With MACE-MPA-0 (machine-learned potential), we obtain for ordered Ta$_{0.2}$Nb$_{0.8}$N (Amm2, orthorhombic) (remark: without LO-TO splitting) a highest Γ-point phonon frequency of 569 cm-1.
Calculations on ordered In$_{2.5}$Al$_{0.5}$N$_2$P (Cm, monoclinic) with DFT (PBE) (remark: without LO-TO splitting) yield a highest Γ-point phonon frequency of 633 cm-1.